According to revPBE+D3(BJ), Si2Bi3PO14 (P1) (remark: doubtful) has a hole mass (harmonic mean over directions) of 3.340 m_e. Measurements on NbSi2 (hexagonal, P6222) find a density of 5.7 g/cm³ (298 K). According to PBE, C11b niobium disilicide has a density of 5.569 g/cm³, a mean distance to the nearest neighbour of 2.690 Å, a lattice constant a of 3.282 Å, a lattice constant c of 8.252 Å and a mean distance from the Nb site to its 10 nearest neighbours of 2.712 Å.